First-principles data

compound, symmetry, case, theory, electronic permittivity with the gap widened to HSE06's, static permittivity with the gap widened to HSE06's
KLiTe, P4/nmm, carriers: electrons, "PBEsol, with the gap widened to HSE06's", 4.1, 8.2
Ca3TeO6, R3, carriers: electrons, "PBEsol, with the gap widened to HSE06's", 3.2, 11.4
BeNH, P4/nmm, carriers: electrons, "PBEsol, with the gap widened to HSE06's", 3.0, 5.1
cubic MgRbH3, -, carriers: holes, "PBEsol, with the gap widened to HSE06's", 3.5, 9.2
LiH, Fm-3m, -, "PBEsol, with the gap widened to HSE06's", 3.9, 13.2
BeTe, P6_3mc, -, "PBEsol, with the gap widened to HSE06's", 6.8, 8.0
CuBSeS, Cc, carriers: holes, "PBEsol, with the gap widened to HSE06's", 7.9, 9.0
Au2RbCs, Fm-3m, carriers: electrons, "PBEsol, with the gap widened to HSE06's", 5.3, 9.9
ZnLiRbO2, I-4m2, -, "PBEsol, with the gap widened to HSE06's", 3.1, 15.6
RbTlO2, R-3m, carriers: electrons, "PBEsol, with the gap widened to HSE06's", 4.5, 13.6
InRbO2, P6_3/mmc, carriers: electrons, "PBEsol, with the gap widened to HSE06's", 3.7, 10.6
Cd2SiO4, Fd-3m, carriers: electrons, "PBEsol, with the gap widened to HSE06's", 3.8, 10.9
Pb2TeI2, P-3m1, carriers: electrons, "PBEsol, with the gap widened to HSE06's", 9.2, 49.2
rocksalt ZnO, Fm-3m, carriers: electrons, "PBEsol, with the gap widened to HSE06's", 4.6, 27.2
YHSe, P6_3/mmc, carriers: holes, "PBEsol, with the gap widened to HSE06's", 7.6, 15.6
inverse perovskite LiSrH3, Pm-3m, carriers: holes, "PBEsol, with the gap widened to HSE06's", 4.3, 15.2